Q: What does MS2 give for Pt2Ge [P31m]?
A: The density of states N(E) averaged over approximately E_F ± 0.4 eV is 0.219 states/eV per atom.

Task: estimate the HSE06 hybrid DFT result for In2Ga3AlN6 [R3].
Answer: calculated largest energy gap near the Fermi level 2.448 eV and calculated energy of the lowest unoccupied state relative to the highest occupied state 2.448 eV